Simulation summary

a-InGaZnO4 model prepared by cooling at 3 K/ps, O atom (bonded to 2 In and 2 Ga; to 2 In and 1 Ga without the defect; 2.99 Å from the defect) at an O vacancy holding one H (charge -1; as H on metal; the missing O was bonded to 2 In and 2 Zn; nearest metals In at 1.7 Å, Zn at 1.9 Å, In at 2.1 Å, Zn at 2.4 Å and Ga at 3.4 Å) | r2SCAN (remark: such values missed their lab check; a learned potential made the glass; it may ionize in a larger cell; metals trap two of the electrons, and in HSE06 such forms are almost never as stable as charge +1) | quadrupole coupling C_Q of ¹⁷O: -3.57 MHz | field-gradient asymmetry η: 0.43
amorphous indium gallium zinc oxide with an atomic ratio of In:Ga:Zn = 2:1:3, O atom (bonded to 1 In and 3 Zn; 2.55 Å from the defect) at interstitial H (charge -1; as a hydroxyl; nearest metals Zn at 2.1 Å, Zn at 2.3 Å, Zn at 2.4 Å, In at 2.5 Å and In at 2.7 Å) | HSE06 on r²SCAN geometries (remark: such values missed their lab check; a learned potential made the glass; the structure isn't a minimum in HSE06; metals trap two of the electrons, and in HSE06 such forms are almost never as stable as charge +1; includes a lasting rearrangement of the glass; the sign means little, as η is near 1) | quadrupole coupling C_Q of ¹⁷O: -3.49 MHz